Computed values

Within DFT (PBEsol), ZnCuNiTi(110) surface [#99] (4.3 Å film) is found to have an electron work function of 4.33 eV.